Simulation summary

We ran r2SCAN meta-GGA on Ca2In (P-62m) (on the lattice of Sr2In) and found that its bulk modulus K is 12 GPa.
When Ag2ZnS2 (P21/c) is calculated with PET-OMAD-S (machine-learned potential), the bulk modulus K is 76 GPa.
We ran r²SCAN+D3(BJ) on HfZrTaTe6 (Cm) and found that its bulk modulus K is 30 GPa.
We ran PBEsol+D3 on CsNa2As (Fm-3m) and found that its bulk modulus K is 20 GPa.